DFT results

According to r2SCAN+rVV10, a free-standing (110) film of 6 cation layers cut from tetragonal (P42/nmc) ZrO2 (indexed on a 3.6 × 3.6 × 5.2 Å cell, with 1 × (O replaced by 2 Cl) on each face per 26 Å² cell) (remark: not checked against measurements; it may have no barrier to the lower form; only metastable) has a mean bond length in cation layer 1 (counted from the face with the higher vacuum level) of 2.217 Å, a mean bond length in cation layer 2 (counted from the face with the higher vacuum level) of 2.150 Å, a mean bond length in cation layer 3 (counted from the face with the higher vacuum level) of 2.155 Å, a mean bond length in cation layer 4 (counted from the face with the higher vacuum level) of 2.155 Å, a mean bond length in cation layer 5 (counted from the face with the higher vacuum level) of 2.139 Å and a mean bond length in cation layer 6 (counted from the face with the higher vacuum level) of 2.221 Å.

At the r2SCAN+rVV10 level, a vacuum-separated Hf$_{0.5}$Zr$_{0.5}$O$_{2}$ (101) slab containing 8 cation planes and constructed from the tetragonal structure (space group P42/nmc) (alternating Hf/Zr planes, 2 F substituting for each of 4 O per 45 Å² per side, indexed to a 3.6 × 3.6 × 5.2 Å cell) (remark: not checked against measurements; the film left that phase as it relaxed, and what it became depends on the search) shows a mean bond length in cation layer 1 (counted from the face with the higher vacuum level) of 2.091 Å, a mean bond length in cation layer 2 (counted from the face with the higher vacuum level) of 2.131 Å, a mean bond length in cation layer 3 (counted from the face with the higher vacuum level) of 2.126 Å, a mean bond length in cation layer 4 (counted from the face with the higher vacuum level) of 2.124 Å, a mean bond length in cation layer 5 (counted from the face with the higher vacuum level) of 2.125 Å and a mean bond length in cation layer 6 (counted from the face with the higher vacuum level) of 2.127 Å.

According to r2SCAN+rVV10, a slab model of the monoclinic HfO$_{2}$ (111) surface (P21/c, free-standing, 5 cation layers) (after adsorption of 3 H$_{2}$O per 49 Å² on each of the two surfaces) (remark: not checked against measurements) has a mean bond length in cation layer 1 (counted from the surface, mean of both faces) of 2.124 Å, a mean bond length in cation layer 2 (counted from the surface, mean of both faces) of 2.122 Å and a mean bond length in cation layer 3 (counted from the surface, mean of both faces) of 2.123 Å.